DFT results

CrGaTeO6 [P4_2nm] | HSE06 | calculated Eg: 3.57 eV
PuLiCsSe3 [Cmcm] | HSE06 | calculated Eg: 1.07 eV
NH4CH2NS2 [Cc] | HSE06 | calculated Eg: 3.73 eV
RhNi5Cr2 [Immm] | r2SCAN | calculated Eg: 0.00 eV
BeTl3Cl5 [I4/mcm] | HSE06 | calculated Eg: 4.45 eV
Ag2SrSiSe3S [P1] | HSE06 | calculated Eg: 1.14 eV
PaHoBa2O6 [Fm-3m] | HSE06 (remark: 4f levels left out) | calculated Eg: 5.49 eV
Sr2GaBr [P21/m] | HSE06 | calculated Eg: 0.09 eV
MnCs4Sb2Br12 [R-3m] | HSE06 | calculated Eg: 2.66 eV
C8H6O5Zn [Pca2_1] | HSE06 | calculated Eg: 4.66 eV
Np2NiBaS4 [Cmcm] | HSE06 | calculated Eg: 0.00 eV
BaMn3(PO4)3 [Imma] | HSE06 | calculated Eg: 1.37 eV
Am2CeP3 [Immm] | HSE06 | calculated Eg: 0.00 eV
YNaTe2 [R-3m] | HSE06 | calculated Eg: 1.84 eV
Sn2UK3Se6 [C2/m] | r2SCAN+rVV10 | calculated Eg: 0.78 eV
ThCr2B6 [Immm] | r2SCAN | calculated Eg: 0.00 eV
NaYSe2O6 [Pna2_1] | r2SCAN | calculated Eg: 4.71 eV
AuY4N3 [P6_3/mmc] | r2SCAN | calculated Eg: 0.00 eV
HfCa2O4 [Pbam] | GW (G₀W₀@r2SCAN) | calculated Eg: 6.27 eV
Ag2HgSnTe3S [Cm] | GW (G₀W₀@HSE06) | calculated Eg: 0.68 eV
Pd6Sb2Se [P-62m] | HSE06 | calculated Eg: 0.00 eV
MnSi4P4 [P1] | HSE06 | calculated Eg: 0.00 eV
In3Zr [I4/mmm] | r2SCAN | calculated Eg: 0.00 eV
Ce2NaK3O6 [C2/m] | r2SCAN | calculated Eg: 2.69 eV
CuTlRbCl5 [C2/c] | HSE06 | calculated Eg: 0.81 eV
Co2LiRbBr8 [P-1] | HSE06 | calculated Eg: 1.97 eV
Rb2OsCl4F2 [I4/mmm] | HSE06 | calculated Eg: 2.17 eV
Ga3CoLa3 [C2/m] | r2SCAN | calculated Eg: 0.00 eV
Nb4CoGe [P4/mcc] | r2SCAN | calculated Eg: 0.00 eV
TaN3H9F5 [P2_1/c] | HSE06 | calculated Eg: 6.73 eV
AlCsPH [P6_3mc] | HSE06 | calculated Eg: 2.56 eV
CrF5 [Pbcm] | HSE06 | calculated Eg: 3.11 eV